neutral Si–O bond hydrolysis in SiF3–OSiH3 (SiO2 cluster model) in water, no further explicit waters, etchant at 1 mol/L, associative path | DLPNO-CCSD(T)/CBS//B3LYP-D4 plus ωB97M-V/SMD solvation (remark: this method missed its lab check) | ΔG‡(25 °C, largest rise from reactants or any earlier minimum) 124.2 kJ/mol | common logarithm of the transition-state theory (TST) rate per bond per second in pure water at 25 °C -9.0
wet-etch step in which aqueous F⁻ breaks the Hf-N bond of Hf(OH)3-NHHf(OH)3 (a surface cluster model of surface-oxidized hafnium nitride), 3 further explicit waters, etchant at 1 mol/L, a path on which the metal first binds the new group | ωB97M-V/C-PCM//B3LYP-D4 (remark: this method missed its lab check; the metal has fewer neighbors than in many solids, so may react far more easily than its film; the metal may hold too few waters; ωB97M-V's barriers on metals are below measured ones; forms with a further bridge, which can be much lower, were left out) | ΔG‡(25 °C, largest rise from reactants or any earlier minimum) 66.4 kJ/mol | base-10 logarithm of the per-bond Eyring rate in s⁻¹ at 25 °C and an etchant concentration of 1 mol L⁻¹ 1.2
oxidation of the Ge–Si bond in Ge(SiH3)3-SiH3 (a cluster model of SiGe) by aqueous H2O2 in the presence of F⁻, 3 further explicit waters, etchant at 1 mol/L, its parts already together, a second alternative to the lowest path found, multistep oxidation | LC-ωPBE-D3(BJ)/SMD//B3LYP-D4 (remark: this method missed its lab check; ωB97M-V's barriers for Ge and SiGe are far above those from measured etch rates) | ΔG‡(25 °C, largest rise from reactants or any earlier minimum) 113.7 kJ/mol
Si–N bond scission by aqueous HF/H3PO4 in the SiN_x model cluster Si(NH2)2(OH)-NHSiH3, 3 further explicit waters, etchant at 1 mol/L, its parts already together, an alternative to the lowest path found, associative path | ωB97M-V/C-PCM//B3LYP-D4 (remark: this method missed its lab check; ωB97M-V's Si-N barriers are far below those from measured etch rates) | ΔG‡(25 °C, largest rise from reactants or any earlier minimum) 79.7 kJ/mol
cleavage of the Cd–Se bond by H3PO4 in water for the Cd(OH)(H2O)2-SeH cluster model of CdSe, 3 further explicit waters, etchant at 1 mol/L, direct path with no adduct | PBE0-D3(BJ)/SMD//B3LYP-D4 (remark: this method missed its lab check; the metal has fewer neighbors than in many solids, so may react far more easily than its film; the metal may hold too few waters; ωB97M-V's barriers on metals are below measured ones) | Δ‡G at 25 °C (greatest increase from the reactants or any preceding local minimum, counting those off the path) 57.4 kJ/mol | base-10 logarithm of the per-bond Eyring rate in s⁻¹ at 25 °C and an etchant concentration of 1 mol L⁻¹ 2.7
Si–N bond cleavage by aqueous H2F3⁻ in the silicon nitride cluster model Si(NHSiH3)(NH2)2-NHSiH3, 3 further explicit waters, etchant at 1 mol/L, associative path | ωB97M-V/C-PCM//B3LYP-D4 (remark: this method missed its lab check; probably overstates the barrier, as another protonated group would leave first; ωB97M-V's Si-N barriers are far below those from measured etch rates) | ΔG‡(25 °C, largest rise from reactants or any earlier minimum) 53.2 kJ/mol | base-10 logarithm of the per-bond Eyring rate in s⁻¹ at 25 °C and an etchant concentration of 1 mol L⁻¹ 3.5
the aqueous cleavage of the Si-H bond of SiF3-H by F⁻ with NH4⁺, 3 further explicit waters, etchant at 1 mol/L, its parts already together, associative path | ωB97M-V/C-PCM//B3LYP-D4 (remark: this method missed its lab check) | ΔG‡(25 °C, largest rise from reactants or any earlier minimum) 69.0 kJ/mol | log10(k_Eyring/s⁻¹) per bond at 25 °C with 1 mol/L pre-associated etchant 0.7
Ti–O bond-breaking reaction of the TiO2 model cluster Ti(OH)3-OTi(OH)3 with HO2⁻ (O–O bond retained) in water, 3 further explicit waters, etchant at 1 mol/L, a path on which the metal first binds the new group | ωB97M-V/SMD//B3LYP-D4 (remark: this method missed its lab check; the metal has fewer neighbors than in many solids, so may react far more easily than its film; the metal may hold too few waters; ωB97M-V's barriers on metals are below measured ones; forms with a further bridge, which can be much lower, were left out) | ΔG‡(25 °C, largest rise from reactants or any earlier minimum) 33.6 kJ/mol | base-10 logarithm of the per-bond Eyring rate in s⁻¹ at 25 °C and an etchant concentration of 1 mol L⁻¹ 6.9
aqueous Si-O bond scission in Si(NH2)2(OH)-OSiH3, a silicon oxynitride cluster, by HF in the presence of HCl, 3 further explicit waters, etchant at 1 mol/L, its parts already together, an alternative to the lowest path found, associative path | ωB97M-V/SMD//B3LYP-D4 (remark: this method missed its lab check) | ΔG‡(25 °C, largest rise from reactants or any earlier minimum) 40.0 kJ/mol
the aqueous cleavage of the B-O bond of B(OH)2-OSi(OH)3 (a cluster model of borosilicate glass) by acid hydrolysis with H3O⁺, 6 further explicit waters, etchant at 1 mol/L, associative path | LC-ωPBE-D3(BJ)/SMD//B3LYP-D4 (remark: this method missed its lab check; probably too high, as the hydronium must stay beside the bond) | ΔG‡(25 °C, largest rise from reactants or any earlier minimum) 52.6 kJ/mol | base-10 logarithm of the per-bond Eyring rate in s⁻¹ at 25 °C and an etchant concentration of 1 mol L⁻¹ 3.6
the aqueous cleavage of the Si-H bond of Si(OH)-H on an edge of a ten-atom cage cut from silicon and capped with H, as on a (100) face (a cluster model of silicon) by OH⁻ with N(CH3)4⁺, 3 further explicit waters, etchant at 1 mol/L, its parts already together, an alternative to the lowest path found, associative path | PBE0-D3(BJ)/SMD//B3LYP-D4 (remark: this method missed its lab check) | ΔG‡(25 °C, largest rise from reactants or any earlier minimum) 58.2 kJ/mol
hydrolysis of the Si–O bond of Si(CH3)2F-OSiH3 (a low-k organosilicate cluster model) in aqueous solution, 3 further explicit waters, in pure water, an alternative to the lowest path found, associative path | LC-ωPBE-D3(BJ)/SMD//B3LYP-D4 (remark: this method missed its lab check) | ΔG‡(25 °C, largest rise from reactants or any earlier minimum) 104.4 kJ/mol
HF-induced splitting of AlCl2(H2O)-NHAl(OH)2(H2O) (AlN model cluster) at its Al–N bond with H3O⁺ as co-reactant under aqueous conditions, 3 further explicit waters, etchant at 1 mol/L, its parts already together, a path on which the metal first binds the new group | ωB97M-V/SMD//B3LYP-D4 (remark: this method missed its lab check; the metal has fewer neighbors than in many solids, so may react far more easily than its film; the metal may hold too few waters; ωB97M-V's barriers on metals are below measured ones; forms with a further bridge, which can be much lower, were left out) | ΔG‡(25 °C, largest rise from reactants or any earlier minimum) 59.3 kJ/mol | log10(k_Eyring/s⁻¹) per bond at 25 °C with 1 mol/L pre-associated etchant 2.4
the aqueous cleavage of the Si-O bond of Si(OH)F2-OSiH3 (a cluster model of SiO2) by H3PO4, no further explicit waters, etchant at 1 mol/L, associative path | ωB97M-V/SMD//B3LYP-D4 (remark: this method missed its lab check) | ΔG‡(25 °C, largest rise from reactants or any earlier minimum) 54.4 kJ/mol | base-10 logarithm of the per-bond Eyring rate in s⁻¹ at 25 °C and an etchant concentration of 1 mol L⁻¹ 3.3 | log_10 of the second-order transition-state theory rate constant per bond in M⁻¹ s⁻¹ (25 °C, dilute limit) 3.3
cleavage of the Ti–O bond by HF in water for the Ti(OH)3-OTi(OH)3 cluster model of TiO2, no further explicit waters, etchant at 1 mol/L, an alternative to the lowest path found, a path on which the metal first binds the new group | PBE0-D3(BJ)/SMD//B3LYP-D4 (remark: this method missed its lab check; the metal has fewer neighbors than in many solids, so may react far more easily than its film; the metal may hold too few waters; ωB97M-V's barriers on metals are below measured ones; forms with a further bridge, which can be much lower, were left out) | ΔG‡(25 °C, largest rise from reactants or any earlier minimum) 69.3 kJ/mol
Si–Br bond-breaking reaction in water between H3PO4 and the Si(SiH3)3–Br cluster model of halogen-etched Si, 3 further explicit waters, etchant at 1 mol/L, associative path | ωB97M-V/C-PCM//B3LYP-D4 (remark: this method missed its lab check) | ΔG‡(25 °C, largest rise from reactants or any earlier minimum) 23.4 kJ/mol | base-10 logarithm of the per-bond Eyring rate in s⁻¹ at 25 °C and an etchant concentration of 1 mol L⁻¹ 8.7
the aqueous cleavage of the Zn-O bond of Zn(OH)(H2O)2-OZn(OH)(H2O)2 (a cluster model of an oxide of In, Ga, Zn or Sn, such as IGZO or ITO) by HO2⁻ (keeping its O-O bond), 3 further explicit waters, etchant at 1 mol/L, a path on which the metal first binds the new group | r²SCAN-D4/SMD//B3LYP-D4 (remark: this method missed its lab check; the metal has fewer neighbors than in many solids, so may react far more easily than its film; the metal may hold too few waters; ωB97M-V's barriers on metals are below measured ones; forms with a further bridge, which can be much lower, were left out) | ΔG‡(25 °C, largest rise from reactants or any earlier minimum) 27.6 kJ/mol | base-10 logarithm of the per-bond Eyring rate in s⁻¹ at 25 °C and an etchant concentration of 1 mol L⁻¹ 8.0
hydrolytic cleavage of the scandium–oxygen bond of the Sc2O3 model compound ScF2(H2O)-OSc(OH)2(H2O) by H3O⁺ in aqueous acid, 3 further explicit waters, etchant at 1 mol/L, hydrolysis | r²SCAN-D4/SMD//B3LYP-D4 (remark: this method missed its lab check; the metal has fewer neighbors than in many solids, so may react far more easily than its film; the metal may hold too few waters; ωB97M-V's barriers on metals are below measured ones; forms with a further bridge, which can be much lower, were left out) | ΔG‡(25 °C, largest rise from reactants or any earlier minimum) 42.3 kJ/mol | base-10 logarithm of the per-bond Eyring rate in s⁻¹ at 25 °C and an etchant concentration of 1 mol L⁻¹ 5.4
Si-N cleavage reaction in the SiN_x wet etch by aqueous HF (model cluster Si(NH2)3-NH2), 6 further explicit waters, etchant at 1 mol/L, an alternative to the lowest path found, associative path | r²SCAN-D4/SMD//B3LYP-D4 (remark: this method missed its lab check; ωB97M-V's Si-N barriers are far below those from measured etch rates) | ΔG‡(25 °C, largest rise from reactants or any earlier minimum) 32.0 kJ/mol
the aqueous oxidation of the Si-Si bond of SiF-Si at a corner of a ten-atom cage cut from silicon and capped with H, as on a (111) face (a cluster model of silicon) by ClO⁻, 3 further explicit waters, etchant at 1 mol/L, multistep oxidation | ωB97M-V/C-PCM//B3LYP-D4 (remark: this method missed its lab check; the vibrations don't confirm a saddle; only the oxidant's O transfer was searched, and its Cl transfer may be much faster) | ΔG‡(25 °C, largest rise from reactants or any earlier minimum) 41.0 kJ/mol | base-10 logarithm of the per-bond Eyring rate in s⁻¹ at 25 °C and an etchant concentration of 1 mol L⁻¹ 5.6
H2F3⁻-induced rupture of the Si–O linkage of Si(OH)F2-OH in aqueous medium, 3 further explicit waters, etchant at 1 mol/L, an alternative to the lowest path found, associative path | DLPNO-CCSD(T)/CBS//B3LYP-D4 plus ωB97M-V/SMD solvation (remark: this method missed its lab check) | ΔG‡(25 °C, largest rise from reactants or any earlier minimum) 34.0 kJ/mol
the aqueous cleavage of the B-O bond of B(OH)2-OSi(OH)3 (a cluster model of borosilicate glass) by water, 1 further explicit water, in pure water, associative path | LC-ωPBE-D3(BJ)/SMD//B3LYP-D4 (remark: this method missed its lab check) | ΔG‡(25 °C, largest rise from reactants or any earlier minimum) 79.3 kJ/mol | common logarithm of the transition-state theory (TST) rate per bond per second in pure water at 25 °C -1.1
aqueous oxidation of the Si(OH)-Si back bond at a corner site of an H-capped Si10 cluster modelling silicon (111), by H2O2 with NH3, 3 further explicit waters, etchant at 1 mol/L, its parts already together, multistep oxidation | ωB97M-V/C-PCM//B3LYP-D4 (remark: this method missed its lab check; rough, as its top isn't a saddle) | ΔG‡(25 °C, largest rise from reactants or any earlier minimum) 62.9 kJ/mol | log10(k_Eyring/s⁻¹) per bond at 25 °C with 1 mol/L pre-associated etchant 1.8
aqueous-phase rupture of the Si–Ge linkage in SiH2(OH)-GeH3, a cluster mimicking SiGe, by OH⁻ in the presence of N(CH3)4⁺, 3 further explicit waters, etchant at 1 mol/L, its parts already together, associative path | ωB97M-V/C-PCM//B3LYP-D4 (remark: this method missed its lab check; ωB97M-V's barriers for Ge and SiGe are far above those from measured etch rates) | ΔG‡(25 °C, largest rise from reactants or any earlier minimum) 53.4 kJ/mol | log10(k_Eyring/s⁻¹) per bond at 25 °C with 1 mol/L pre-associated etchant 3.4
aqueous cleavage of the Sn-O bond of Sn(OH)3-OZn(OH)(H2O)2 (a cluster model of an oxide of In, Ga, Zn or Sn, such as IGZO or ITO) by oxalic acid, 3 further explicit waters, etchant at 1 mol/L, a path on which the metal first binds the new group | ωB97M-V/C-PCM//B3LYP-D4 (remark: this method missed its lab check; the metal has fewer neighbors than in many solids, so may react far more easily than its film; the metal may hold too few waters; ωB97M-V's barriers on metals are below measured ones; forms with a further bridge, which can be much lower, were left out) | ΔG‡(25 °C, largest rise from reactants or any earlier minimum) 85.7 kJ/mol | base-10 logarithm of the per-bond Eyring rate in s⁻¹ at 25 °C and an etchant concentration of 1 mol L⁻¹ -2.2
oxidation of the Si-Si bond of cluster-model silicon, SiH3-SiH3, by Br2 in water, 3 further explicit waters, etchant at 1 mol/L, one-step oxidation | r²SCAN-D4/SMD//B3LYP-D4 (remark: this method missed its lab check) | ΔG‡(25 °C, largest rise from reactants or any earlier minimum) 52.4 kJ/mol | base-10 logarithm of the per-bond Eyring rate in s⁻¹ at 25 °C and an etchant concentration of 1 mol L⁻¹ 3.6
aqueous Ge–Ge hydrolysis of the germanium model cluster Ge(OH)2F–GeH3, 3 further explicit waters, in pure water, an alternative to the lowest path found, direct path with no adduct | ωB97M-V/C-PCM//B3LYP-D4 (remark: this method missed its lab check; a structure keeps a stray imaginary mode; ωB97M-V's barriers for Ge and SiGe are far above those from measured etch rates) | ΔG‡(25 °C, largest rise from reactants or any earlier minimum) 169.9 kJ/mol
the aqueous oxidation of the Si-C bond of Si(OSiH3)(OH)2-CH3 (a cluster model of a low-k organosilicate) by peracetic acid, 3 further explicit waters, etchant at 1 mol/L, multistep oxidation | LC-ωPBE-D3(BJ)/SMD//B3LYP-D4 (remark: this method missed its lab check; B3LYP-D4 and ωB97M-V disagree, so the saddle may be misplaced) | ΔG‡(25 °C, largest rise from reactants or any earlier minimum) 183.9 kJ/mol | base-10 logarithm of the per-bond Eyring rate in s⁻¹ at 25 °C and an etchant concentration of 1 mol L⁻¹ -19.4
NH3-mediated oxidation of the Ge-H linkage of cluster GeH2(SiH3)-H (SiGe model) by H2O2 in H2O, 3 further explicit waters, etchant at 1 mol/L, its parts already together, one-step oxidation | r²SCAN-D4/SMD//B3LYP-D4 (remark: this method missed its lab check; B3LYP-D4 and ωB97M-V disagree, so the saddle may be misplaced; ωB97M-V's barriers for Ge and SiGe are far above those from measured etch rates) | ΔG‡(25 °C, largest rise from reactants or any earlier minimum) 96.7 kJ/mol | log10(k_Eyring/s⁻¹) per bond at 25 °C with 1 mol/L pre-associated etchant -4.1
hydrolytic Si–N scission by the acid H3O⁺(aq) in a SiF3-NHSiH3 cluster representing silicon nitride, 2 further explicit waters, etchant at 1 mol/L, an alternative to the lowest path found, associative path | r²SCAN-D4/SMD//B3LYP-D4 (remark: this method missed its lab check; ωB97M-V's Si-N barriers are far below those from measured etch rates) | ΔG‡(25 °C, largest rise from reactants or any earlier minimum) 52.3 kJ/mol
aqueous oxidation of the Si-Si bond of Si(OH)-Si at a corner of a ten-atom cage cut from silicon and capped with H, as on a (111) face (a cluster model of silicon) by peracetic acid with HF, 3 further explicit waters, etchant at 1 mol/L, its parts already together, multistep oxidation | PBE0-D3(BJ)/SMD//B3LYP-D4 (remark: this method missed its lab check) | ΔG‡(25 °C, largest rise from reactants or any earlier minimum) 76.9 kJ/mol | log10(k_Eyring/s⁻¹) per bond at 25 °C with 1 mol/L pre-associated etchant -0.7
the aqueous cleavage of the Si-Si bond of SiH2(OH)-SiH3 (a cluster model of silicon) by acid hydrolysis with H3O⁺, 3 further explicit waters, etchant at 1 mol/L, direct path with no adduct | LC-ωPBE-D3(BJ)/SMD//B3LYP-D4 (remark: this method missed its lab check; probably too high, as the hydronium must stay beside the bond) | ΔG‡(25 °C, largest rise from reactants or any earlier minimum) 168.4 kJ/mol | base-10 logarithm of the per-bond Eyring rate in s⁻¹ at 25 °C and an etchant concentration of 1 mol L⁻¹ -16.7